Within DFT-r2SCAN, YZnPO in R-3m is found to have an elastic shear modulus of 62 GPa and a Young's modulus of 156 GPa. Within r2SCAN+rVV10, La3AgSnS7 in #173 is found to have a lattice thermal conductivity κ<sub>a</sub> at 300 K from r2SCAN BTE calculations of 1.55 W/mK, a b-axis κ<sub>l</sub> at T = 300 K obtained by solving the BTE with the r²SCAN functional of 1.55 W/mK, a κ<sub>L</sub> along c at 300 K (r2SCAN-BTE) of 2.84 W/mK, a phonon mean-free-path at a normalised accumulated thermal conductivity of 0.5 at 300 K (Peierls–Boltzmann equation, r²SCAN) of 36.0 nm, an isotopically pure average lattice thermal conductivity at 300 K (r2SCAN, BTE) of 2.00 W/mK and a r2SCAN BTE 4ph share of heat-carrying phonon scattering at T = 300 K of 7.0 %. RbSmS<sub>2</sub> in R-3m was studied in DFT-r2SCAN, where its B<sub>0</sub> equals 44 GPa. Within r2SCAN+rVV10, germanium ditelluride in I-42d is found to have a density of 5.36 g/cm3, an energy relative to competing phases of 25 meV/atom and an E<sub>coh</sub> per atom of 3.04 eV per atom.